| compound | space group | method | result |
|---|---|---|---|
| C4H3N3O | Pna21, no. 33 | r2SCAN+rVV10 | Bader partial charge averaged over C sites 0.97 e; Bader partial charge averaged over H sites 0.45 e; Bader partial charge averaged over O sites -1.28 e; Bader partial charge averaged over N sites -1.32 e |
| C4H4AgN3O2 | Pca21, no. 29 | r2SCAN+rVV10 | Bader partial charge averaged over Ag sites 0.66 e; Bader partial charge averaged over C sites 1.06 e; Bader partial charge averaged over O sites -1.27 e; Bader partial charge averaged over N sites -0.98 e; Bader partial charge averaged over H sites 0.15 e |
| Mn3Pb2O8 | C2/m, no. 12 | r2SCAN+U+rVV10 | Bader partial charge averaged over Pb sites 1.44 e; Bader partial charge averaged over Mn sites 2.00 e; Bader partial charge averaged over O sites -1.11 e |
| Ba4GeAt4 | C2/m, no. 12 | r2SCAN+rVV10 | Bader partial charge averaged over Ba sites 1.32 e; Bader partial charge averaged over Ge sites -2.16 e; Bader partial charge averaged over At sites -0.77 e |
| GdLa2SbO7 | Imma, no. 74 | r²SCAN | Bader partial charge averaged over La sites 2.17 e; Bader partial charge averaged over Gd sites 2.16 e; Bader partial charge averaged over Sb sites 3.05 e; Bader partial charge averaged over O sites -1.37 e |
| Ga4Te3 | Pnnm, no. 58 | r2SCAN+rVV10 | Bader partial charge averaged over Ga sites 0.44 e; Bader partial charge averaged over Te sites -0.58 e |
| NpNa2RbI6 | R3, no. 146 | r2SCAN+U | Bader partial charge averaged over Rb sites 0.84 e; Bader partial charge averaged over Na sites 0.88 e; Bader partial charge averaged over Np sites 1.87 e; Bader partial charge averaged over I sites -0.74 e |
| Zn3AgPt2 | P4/mmm, no. 123 | r²SCAN | Bader partial charge averaged over Pt sites -0.71 e; Bader partial charge averaged over Ag sites -0.22 e; Bader partial charge averaged over Zn sites 0.55 e |
| OsLi8O6 | P-1, no. 2 | r²SCAN | Bader partial charge averaged over Li sites 0.88 e; Bader partial charge averaged over Os sites 1.84 e; Bader partial charge averaged over O sites -1.48 e |
| AuPd9Sb2 | P4/mmm, no. 123 | r²SCAN | Bader partial charge averaged over Pd sites -0.13 e; Bader partial charge averaged over Au sites -0.21 e; Bader partial charge averaged over Sb sites 0.70 e |
| Sc2Y3S7 | C2/m, no. 12 | r²SCAN | Bader partial charge averaged over Y sites 2.00 e; Bader partial charge averaged over Sc sites 1.82 e; Bader partial charge averaged over S sites -1.38 e |
| Nb2NiTe6 | C2/m | r2SCAN+rVV10 | Bader partial charge averaged over Ni sites 0.07 e; Bader partial charge averaged over Nb sites 1.25 e; Bader partial charge averaged over Te sites -0.43 e |